Simulation summary

hybrid DFT (HSE06) predicts that a scandium dopant on a lanthanum site in hexagonal lanthanum oxide (P-3m1) (charge +1, spin 1/2, about Cs symmetry, nucleus: La with 7 O at 2.33 to 2.71 Å, 5.25 Å from the atom with the most spin, mean of 2 alike) (remark: the isotropic part lacks core polarization) has a principal ¹³⁹La hyperfine value (smallest in size) of 1.12 MHz, a principal ¹³⁹La hyperfine value (middle in size) of 1.22 MHz and a principal ¹³⁹La hyperfine value (largest in size) of 3.95 MHz.